Simulation summary

yttrium tantalum arsenide (YTaAs) in I4/mmm, +2.25% biaxial strain in the (001) plane, other dimensions held by r²SCAN+SOC → DOS within ~0.2 eV of EF 0.610 states/eV per atom, strain energy Es 19.15 meV atom⁻¹, mean in-plane stress σ∥ (positive = tensile) 6.309 GPa
LaCuSn in P63mc, on the lattice of LaAuSn by r2SCAN meta-GGA → DOS within ~0.2 eV of EF 0.179 states/eV per atom
iron manganese boride (FeMn3B2) in Fmm2 by AM05 → DOS within ~0.2 eV of EF 1.018 states/eV per atom
Hf4RhZn intermetallic in P4/mmm by r2SCAN meta-GGA → DOS within ~0.2 eV of EF 0.565 states/eV per atom
Ti2NbMg intermetallic in P4/mmm by DFT-LDA → DOS within ~0.2 eV of EF 1.328 states/eV per atom, average vF 2.528 10⁵ m/s
V6InSb in Pm-3 by r2SCAN meta-GGA → DOS within ~0.2 eV of EF 1.420 states/eV per atom
Ta2W2Ti in C2/m by r2SCAN meta-GGA → DOS within ~0.2 eV of EF 0.968 states/eV per atom
TaNiCuAl intermetallic in F-43m by HSE06 hybrid DFT → DOS within ~0.2 eV of EF 0.341 states/eV per atom, average vF 6.266 10⁵ m/s, GH 65.28 GPa, VRH Young's modulus 175.6 GPa, C11 236.2 GPa, C12 164.9 GPa
Ba2AlAu intermetallic in P3m1 by DFT-LDA → DOS within ~0.2 eV of EF 1.127 states/eV per atom, average vF 2.495 10⁵ m/s
Ta2PtGa3 intermetallic in R-3m, on the lattice of Ta2PtCu3 by GGA-PBEsol → DOS within ~0.2 eV of EF 0.340 states/eV per atom
vanadium tantalum germanide (VTaGe4) in C2/m, at 10 GPa by optB88-vdW → DOS within ~0.2 eV of EF 0.362 states/eV per atom
hafnium nitride (Hf3N) in P6_322 by WC → DOS within ~0.2 eV of EF 0.423 states/eV per atom
Cd4SSe2Te in R3m by GGA-PBEsol → DOS within ~0.2 eV of EF 0.187 states/eV per atom
BaSrTiNbO6 in F-43m, on the lattice of BaSrZrNbO6 by HSE06 hybrid DFT → DOS within ~0.2 eV of EF 0.212 states/eV per atom
Ni2Te in Cmcm by HSE06 hybrid DFT → DOS within ~0.2 eV of EF 0.549 states/eV per atom
indium phosphide (InP) in P4/nmm by DFT-LDA (remark: doubtful) → DOS within ~0.2 eV of EF 0.294 states/eV per atom, average vF 3.916 10⁵ m/s